{"compound": "4H-carborundum", "space_group": "P63mc", "system": "vacancy–B defect pair (VC–BC), 4H polytype, charge 0, spin 1/2, on the quasi-cubic site of C and the quasi-cubic site of C, about C1 symmetry, nucleus: C with 4 Si at 1.86 to 1.90 Å, 1.86 Å from the atom with the most spin", "method": "DD-PBE0 on HSE06 geometries", "carbon-13 contact hyperfine coupling [MHz]": 19.4, "axial component b of the carbon-13 hyperfine tensor (A∥ = a + 2b) [MHz]": 2.93, "spin density integrated over the atom's Voronoi cell [electrons]": 0.031}